Computed values

1. CsBaF3 (Pnma): r2SCAN meta-GGA heat of formation -3.6 eV/atom
2. IrCsS2 (R-3m): r2SCAN+rVV10 heat of formation -0.8 eV/atom
3. LiV2O4 (Pmc21): r2SCAN meta-GGA heat of formation -2.6 eV/atom
4. Nd3Li6C (I4/mmm): r2SCAN+rVV10 heat of formation 0.0 eV/atom